Calculated properties

crystal  symmetry  system  method  remark  result
Ga2In4Te3Se3  Cm, no. 8  sheet, 2 layers thick  LDA  -  calculated E_gap 0.7 eV
MgSc3Ru2  P4/mmm  (110) surface, 9.1 Å film  r2SCAN  -  average nearest-neighbor distance 2.740 Å; separation of the film's two opposite outermost atomic planes 6.896 Å; smallest interatomic separation 2.593 Å
Au2Tl2Th2Se5S  Amm2, no. 38  -  PBE0  doubtful: it includes the strain energy of another functional's geometry  mixing energy relative to ThTlAuSe3 and ThTlAuS3 in the Cmcm structure 0.216 meV per atom
GaMnGe  P4/nmm, no. 129  Cu_Ge, substituted fraction x = 1/8  WC  doubtful  total magnetic moment per cell 15.26 Bohr magnetons